{"compound": "In4Ga4As7Sb", "space_group": "Pm, #6", "system": "Mg(In) (site 4 of 4), 1 in 8", "method": "r2SCAN", "unit-cell edge length a [Å]": 7.280, "b [Å]": 4.142, "c [Å]": 13.88, "mean distance between the dopant and its 4 nearest neighbours [Å]": 2.573, "change in cell volume per atom [%]": -0.814}
{"compound": "ordered Ga0.875Al0.125P", "space_group": "R3m, #160", "method": "r2SCAN", "unit-cell edge length a [Å]": 3.857, "c [Å]": 75.58}
{"compound": "TiMoCo3Pt3", "space_group": "P-4m2, #115", "method": "PBEsol", "unit-cell edge length a [Å]": 3.743, "c [Å]": 7.588, "D_calc [g/cm³]": 14.15, "nearest-neighbor distance averaged over all atoms [Å]": 2.619, "mean interatomic distance between molybdenum and its 12 nearest neighbouring atoms [Å]": 2.668}
{"compound": "Gd6BiO12", "space_group": "R-3, #148", "method": "PBEsol", "unit-cell edge length a [Å]": 9.957, "c [Å]": 9.413}